{"formula": "thortveitite-type magnesium pyroarsenate", "case": "uniaxially strained by +2% along [010], zero transverse strain", "xc": "PBEsol0", "calculated band gap [eV]": 5.9}
{"formula": "Hf3RuRh2", "sg": "P4/mmm, No. 123", "case": "at 8 GPa", "xc": "DFT (PBEsol)", "density of states within about 0.2 eV of the Fermi level [states/eV per atom]": 0.732}